* orthorhombic TlHgCl3 (space group No. 62): r²SCAN+rVV10 bulk modulus 21 GPa
* full-Heusler Co2ZrGa: DFT (r2SCAN) bulk modulus 153 GPa